When a Si dangling bond (backed by two Si and one Ge, a model of the Pb1 centre) near the interface of SiO2 on Si0.75Ge0.25(001) strained to Si (1.0 Å into the Si0.75Ge0.25 from interface 1, total charge -1, reaction: Si-H → bare Si + H in a nearby bond) is calculated with HISS (remark: one path at one site in one model; the same calculation in HSE06 missed its lab check), the energy of the transition state relative to the neutral passivated site alone and an electron at the conduction edge of Si0.75Ge0.25 is 3.13 eV.